{"compound": "Rb2BeO2", "space_group": "I4/mmm", "method": "BEEF-vdW", "hole mass (harmonic mean over directions) [m_e]": 2.699, "shear modulus (Hill average) [GPa]": 9.83, "Young's modulus (Hill average) [GPa]": 26.02, "elastic constant C11 [GPa]": 36.87, "elastic constant C12 [GPa]": 13.28}